DFT results

amorphous InGaZnO4, In atom (bonded to 5 O and 1 H; to 6 O without the defect; 2.23 Å from the defect) at an O vacancy holding one H (charge +1; as H on metal; the missing O was bonded to 2 In, 1 Ga and 1 Zn; nearest metals Ga at 2.0 Å, In at 2.3 Å, Zn at 2.3 Å, In at 2.4 Å and Zn at 3.3 Å)
functional: LAK on r²SCAN geometries
remark: such values missed their lab check, which had only other elements; a learned potential made the glass
quadrupole coupling C_Q of ¹¹⁵In: 149 MHz